DFT results

HSE run on Lu4N2TeSSe (space group #8) (remark: doubtful: it includes the strain energy of another functional's geometry) finished: energy of mixing ΔE_mix (reference states: Lu4N2S2Se and Lu4N2Te2Se, both in space group C2/m) = 23.37 meV atom⁻¹